* F3 O1 V1 [No. 36]: r2SCAN+rVV10 hole DOS effective mass 26 mₑ, VB effective density of states at 300 K 3.4e+21 per cm³, VB1–VB2 splitting 0.00 eV
* nickel cobalt chloride Ni₂CoCl₆ [No. 12]: r2SCAN+U+rVV10 hole DOS effective mass 5.4 mₑ, VB effective density of states at 300 K 3.2e+20 per cm³, separation of the two highest valence bands in the VBM spin channel 0.01 eV
* Cl2 Ni2 O3 Te1 [No. 11]: r2SCAN+U+rVV10 hole DOS effective mass 3.0 mₑ, VB effective density of states at 300 K 1.3e+20 per cm³, separation of the two highest valence bands in the VBM spin channel 0.00 eV
* Br4 Ge1 Yb1 [No. 10]: r2SCAN+rVV10 hole DOS effective mass 30 mₑ, VB effective density of states at 300 K 4.2e+21 per cm³, VB1–VB2 splitting 0.00 eV
* calcium magnesium chloride Ca₅MgCl₁₂ [No. 12]: r2SCAN+rVV10 hole DOS effective mass 2.1 mₑ, VB effective density of states at 300 K 7.5e+19 per cm³, VB1–VB2 splitting 0.35 eV
* C₆H₁₈I₆N₂Pb [No. 14]: r2SCAN+rVV10 hole DOS effective mass 0.80 mₑ, VB effective density of states at 300 K 1.8e+19 per cm³, VB1–VB2 splitting 0.33 eV
* barium strontium iodide BaSr₂I₆ [No. 12]: r2SCAN+rVV10 hole DOS effective mass 1.0 mₑ, VB effective density of states at 300 K 2.7e+19 per cm³, VB1–VB2 splitting 0.27 eV
* silver mercury chloride AgHg₃Cl₈ [No. 2]: r2SCAN+rVV10 hole DOS effective mass 7.5 mₑ, VB effective density of states at 300 K 5.2e+20 per cm³, separation of the two highest valence bands in the VBM spin channel 0.21 eV
* Br2 Ca1 H1 [No. 12]: r2SCAN+rVV10 hole DOS effective mass 4.5 mₑ, VB effective density of states at 300 K 2.4e+20 per cm³, VB1–VB2 splitting 0.10 eV
* Na1 P1 Se4 [No. 40]: r2SCAN+rVV10 hole DOS effective mass 1.6 mₑ, VB effective density of states at 300 K 5.1e+19 per cm³, VB1–VB2 splitting 0.00 eV
* B12 H12 Sc1 [No. 15]: r²SCAN hole DOS effective mass 11 mₑ, VB effective density of states at 300 K 9e+20 per cm³
* V3OF11 [Pc]: r2SCAN+U+rVV10 hole DOS effective mass 13 mₑ, VB effective density of states at 300 K 1.2e+21 per cm³, separation of the two highest valence bands in the VBM spin channel 0.02 eV